Formula  Symmetry  Case  Method  Remark  Isotropic hyperfine coupling constant of ¹⁷⁷Hf [MHz]  ¹⁷⁷Hf anisotropic hyperfine parameter b (A∥ = a + 2b) [MHz]
monoclinic hafnium oxide  P2_1/c, No. 14  Ta_Hf–N_i complex, charge -3, spin 1/2, about C1 symmetry, nucleus: Hf with 7 O at 2.03 to 2.60 Å and 1 N at 2.23 Å, 3.42 Å from the atom with the most spin  HSE06  hardly checked against measurements for such a metal; the isotropic part lacks core polarization  93.7  -0.90